DFT results

According to optB86b-vdW on r2SCAN geometries, Y in solid solution in tungsten carbide [P-6m2] (rich limits set by the pure elements or spontaneous vacancies, ignoring other compounds) (remark: the same calculation in r2SCAN missed its lab check; may not be converged with the cell's size; this route is in doubt) has a Q (V_W mechanism, equilibrium, W-rich, from the most stable site) of 9.44 eV and an equilibrium activation energy for diffusion by the W vacancy mechanism, relative to its most stable site (C-rich limit) of 8.95 eV.